DFT results

Task: estimate the HSE result for CN3Nb3Ti (Pm-3m, no. 221).
Answer: calculated electronic band gap 0.00 eV

Q: What does r2SCAN+D3(BJ)-ATM give for Cl6NaRe (R-3, no. 148)?
A: The total magnetic moment per atom is 0.25 Bohr magnetons per atom.

Q: What does HSE give for Ti3Ta2NbCu3Ru3 (Cmm2)?
A: The bulk elastic modulus is 207 GPa.

Q: What does r²SCAN give for KS2Sb (C2/c, no. 15) (uniaxial strain ∥ [010]: -1.5%)?
A: The maximum first-shell bond length around sulfur is 2.773 Å and the mean transverse strain ε_trans is 0.339 %.

Q: What does r²SCAN give for FeCo2In4 (I4/mmm) (remark: doubtful)?
A: The C44 is 68.70 GPa, the Poisson's ratio from the Hill-averaged bulk and shear moduli is 0.253, the polycrystalline longitudinal elastic wave velocity vl is 4.053 km s⁻¹, the transverse sound velocity vt of the polycrystalline aggregate is 2.332 km s⁻¹ and the Debye characteristic temperature from elastic data is 296.3 K.

Task: estimate the GGA-PBEsol result for Ba2HoO6Sb (Fm-3m, no. 225) (-4.5% (001) biaxial strain) (remark: not the ground state).
Answer: total magnetic moment per atom 0.40 Bohr magnetons per atom

Task: estimate the r²SCAN result for Cu4IrMg2Pt (I4/mmm, no. 139).
Answer: lowest optical phonon frequency at Γ (imaginary shown as negative) 68.51 cm^-1

Q: What does MS2 give for Ag2GeMgSSe3 (Cm, no. 8)?
A: The effective mass of electrons is 0.13 mₑ.